DD-r²SCAN + one-dimensional multiphonon theory with HSE06 coupling predicts that a substitutional Rh atom in diamond cubic silicon (overall spin moment 0 μB when the defect charge is +1, 1 μB when it is 0) (remark: other routes probably dominate; such values missed their lab check badly, and real capture can be far faster) has a hole capture cross section by direct multiphonon emission at 300 K for the defect in charge state 0 of 1.1e-18 cm².
DD-r²SCAN + one-dimensional multiphonon theory with HSE06 coupling predicts that a Ga vacancy in CuAu-type GaInAs₂ (overall spin moment 1 μB when the defect charge is -2, 0 μB when it is -3) (remark: depends on where the coupling is taken; such values missed their lab check badly, and real capture can be far faster) has a direct multiphonon electron capture cross-section at 300 K, charge state -2 of 2.8e-18 cm².
r²SCAN + one-dimensional multiphonon theory with HSE06 coupling gives a Fe-on-Al substitution in α-alumina in R3̄c (overall spin moment 5 μB when the defect charge is 0, 4 μB when it is -1) (remark: from an extrapolated curve; other routes probably dominate; such values missed their lab check badly, and real capture can be far faster) a direct multiphonon electron capture cross-section at 300 K, charge state 0 of 1.1e-22 cm².
HISS + one-dimensional multiphonon theory with HSE06 coupling predicts that a Sc-on-Si substitution in α-quartz silica (total magnetic moment 2 μB for q = +1 and 1 μB for q = 0, metastable configuration at q = +1) (remark: the same atoms are lower as another defect; the carrier changes its orbital on the way; from an extrapolated curve; such values missed their lab check badly, and real capture can be far faster) has a hole capture cross section by direct multiphonon emission at 300 K for the defect in charge state 0 of 5e-15 cm².
r²SCAN + one-dimensional multiphonon theory with HSE06 coupling predicts that As on Si's site in beta-Si3N4 in P63/m (net spin 1 μB at charge -2 and 0 μB at charge -3) (remark: it has rearranged away from the named sites; one charge is never the lowest (negative U); other routes probably dominate; the repulsion is overstated; such values missed their lab check badly, and real capture can be far faster) has a direct multiphonon electron capture cross-section at 300 K, charge state -2 of 6.1e-22 cm².
HSE06 + one-dimensional multiphonon theory predicts that a Co interstitial defect in monoclinic hafnium oxide (overall spin moment 1 μB when the defect charge is 0, 0 μB when it is -1) (remark: a lower electronic state was found; such values missed their lab check badly, and real capture can be far faster) has a direct multiphonon electron capture cross-section at 300 K, charge state 0 of 2.9e-16 cm², a direct multiphonon electron capture cross-section at 150 K, charge state 0 of 3.4e-16 cm², a direct multiphonon electron capture cross-section at 450 K, charge state 0 of 2.6e-16 cm², a Cn (300 K, direct multiphonon capture, defect charge q = 0 before capture) of 2.7e-09 cm³/s and an apparent activation energy for thermally activated electron capture, from σn(T) near 300 K, capture at charge 0 of -0.01 eV.
HSE06 + one-dimensional multiphonon theory gives a Pt-on-Hf substitution in HZO in Pc (overall spin moment 1 μB when the defect charge is +1, 0 μB when it is 0) (remark: the host also self-traps holes; from an extrapolated curve; such values missed their lab check badly, and real capture can be far faster) a hole capture cross section by direct multiphonon emission at 300 K for the defect in charge state 0 of 9.9e-15 cm², a hole capture cross section by direct multiphonon emission at 150 K for the defect in charge state 0 of 1.5e-14 cm², a hole capture cross section by direct multiphonon emission at 450 K for the defect in charge state 0 of 7.5e-15 cm², a hole capture coefficient Cp at 300 K by direct multiphonon capture, initial charge state 0 of 7.3e-08 cm³/s and an Ea of the hole-capture cross-section σp(T) around 300 K (initial charge state q = 0) of -0.02 eV.
HSE06 + one-dimensional multiphonon theory predicts that a substitutional Hg atom in diamond-cubic germanium (overall spin moment 1 μB when the defect charge is -1, 0 μB when it is -2) (remark: the carrier changes its orbital on the way; other routes probably dominate; such values missed their lab check badly, and real capture can be far faster) has a direct multiphonon electron capture cross-section at 300 K, charge state -1 of 2.7e-24 cm², a direct multiphonon electron capture cross-section at 450 K, charge state -1 of 1.8e-22 cm² and a Cn (300 K, direct multiphonon capture, defect charge q = -1 before capture) of 6.8e-17 cm³/s.
HSE06 + one-dimensional multiphonon theory predicts that a Ga vacancy in monoclinic gallium oxide (Ga site with 4 O ligands, mean bond length 1.84 Å, net spin moment 1 μB when the charge is -2 and 0 μB when it is -3, metastable geometry at charge -2) (remark: one charge is never the lowest (negative U); the carrier changes its orbital on the way; other routes probably dominate; such values missed their lab check badly, and real capture can be far faster) has a direct multiphonon electron capture cross-section at 300 K, charge state -2 of 1.3e-24 cm², a direct multiphonon electron capture cross-section at 450 K, charge state -2 of 7e-24 cm² and a Cn (300 K, direct multiphonon capture, defect charge q = -2 before capture) of 3e-17 cm³/s.
DD-r²SCAN + one-dimensional multiphonon theory with HSE06 coupling predicts that a N-on-O substitution in IGZO in P2/m (ordered cations, at the O site with nearest neighbours 2 Ga + 2 Zn (d_avg = 2.03 Å), spin moment 1 μB in the 0 charge state and 0 μB in the -1 charge state) (remark: other routes probably dominate; near or past the s-wave limit, so it only shows fast capture; depends on where the coupling is taken; such values missed their lab check badly, and real capture can be far faster) has a hole capture cross section by direct multiphonon emission at 300 K for the defect in charge state -1 of 5.5e-22 cm².
r²SCAN + one-dimensional multiphonon theory with HSE06 coupling gives the P–H complex (P_Si–Hᵢ) in 4H-silicon carbide in P6₃mc (Si_h site, net magnetic moment 1 μB at q = +1 and 0 μB at q = 0, not the lowest-energy form but a metastable one at q = 0) (remark: one charge is never the lowest (negative U); other routes probably dominate; such values missed their lab check badly, and real capture can be far faster) a direct multiphonon electron capture cross-section at 300 K, charge state +1 of 7.7e-19 cm² and a hole capture cross section by direct multiphonon emission at 300 K for the defect in charge state 0 of 2.4e-19 cm².
HISS + one-dimensional multiphonon theory with HSE06 coupling gives an Au-on-Ga substitution in wurtzite gallium nitride (overall spin moment 3 μB when the defect charge is +1, 2 μB when it is 0) (remark: such values missed their lab check badly, and real capture can be far faster) a hole capture cross section by direct multiphonon emission at 300 K for the defect in charge state 0 of 1.8e-16 cm².